formula  symmetry  case  method  remark  result
strontium palladium zinc silicide (SrPdZnSi₂)  #119  (100) surface, 6.4 Å film  LDA  -  near-Fermi-level density of states (DOS, window half-width ≈ 0.2 eV) 0.418 states/eV per atom
BiSb3Se3Te3  Cm  -  PBE+D3(BJ)  -  mean interlayer distance 9.889 Å
Mo2S2SeTe  P3m1  Bi substituting for S (site 2 of 2), 1 in 8  PBE  doubtful: it includes the strain energy of another functional's geometry  energy of substitution 2.03 eV
beryllium titanium boride (BeTiB)  #187  (112̄0) surface, 6.6 Å film  PET-OMAD-S (machine-learned potential)  -  E_surf 3.41 J/m²